Calculated properties

r2SCAN+rVV10 predicts that the reaction OctPO3H2 → C8H18O3P* + H* (by O-H scission, opening one of the surface's Si-O bonds; OctPO3H2 = octylphosphonic acid) on a-SiO₂ slab with 4.1 surface OH per nm² (2.90 nm² surface unit cell) (remark: one patch of a glass that a learned potential made; the slab has a lower form) has a bond distance of the new H-O bond in the final state of 0.97 angstrom and a bond distance of the new O-Si bond in the final state of 1.63 angstrom.
r2SCAN+rVV10 predicts that the reaction aniline → NHPh* + H* (by N-H scission) on a-Al₂O₃ slab with 7.2 surface OH per nm² (1.11 nm² surface unit cell) (remark: one patch of a glass that a learned potential made; other bonds change too; the slab has a lower form) has a bond distance of the new H-O bond in the final state of 0.98 angstrom and a bond distance of the new N-Al bond in the final state of 1.86 angstrom.
r2SCAN+rVV10 predicts that the reaction H2O → OH* + H* (dissociative adsorption) on bare amorphous InGaZnO4 (1.16 nm² cell) (remark: one patch of a glass that a learned potential made) has a product bond length r(H–O) for the newly formed bond of 0.98 angstrom and a product bond length r(O–Zn) for the newly formed bond of 1.98 angstrom.
r2SCAN+rVV10 predicts that the reaction C6H11* + H2 → C6H12 + H* at a full inhibitor layer of 3-hexyne (bound by hexyne + H* → C6H11*; 3.0 per nm²) on hydroxylated monoclinic ZrO₂(1̄11) with 4.5 bridging OH nm⁻² (1.33 nm² surface unit cell) (remark: the reference surface relaxed to a lower form) has a bond distance of the new H-O bond in the final state of 0.96 angstrom.
r2SCAN+rVV10 predicts that the reaction aniline → aniline* (which only swaps a proton with the surface) on a-HfO₂ slab with 6.7 surface OH per nm² (1.19 nm² surface unit cell) (remark: one patch of a glass that a learned potential made; other bonds change too; the step only swaps a proton, and leaves the molecule whole) has a bond distance of the new H-O bond in the final state of 0.96 angstrom and a bond distance of the new N-Hf bond in the final state of 2.46 angstrom.
r2SCAN+rVV10 gives the reaction Ru(CO)3(dmbd·H)* + H2 → RuH(CO)3(dmbd·H)* + H* (with that H on an atom that held the fragment) on amorphous Ta2O5 with 4.7 OH per nm², carrying the product of O-H* + Ru(dmbd)(CO)3 → O-Ru(CO)3(dmbd·H)* (1.27 nm² surface unit cell) (remark: a product has no bond to the surface, and might desorb; one patch of a glass that a learned potential made; other bonds change too; the precursor's own reaction is doubtful; the slab has a lower form) a bond distance of the new H-O bond in the final state of 0.98 angstrom and a bond distance of the new Ru-H bond in the final state of 1.65 angstrom.
r2SCAN+rVV10 gives the reaction Ru(PhEt)(Et-chd·H)* + H2 → RuH(PhEt)(Et-chd·H)* + H* (with that H on an atom that held the fragment) on Cu2O(100) with 5.6 bridging OH per nm² (a model of copper's native oxide), carrying the product of O-H* + Ru(PhEt)(Et-chd) → O-Ru(PhEt)(Et-chd·H)* (1.43 nm² surface unit cell) (remark: a product has no bond to the surface, and might desorb; other bonds change too) a bond distance of the new H-O bond in the final state of 0.98 angstrom and a bond distance of the new Ru-H bond in the final state of 1.60 angstrom.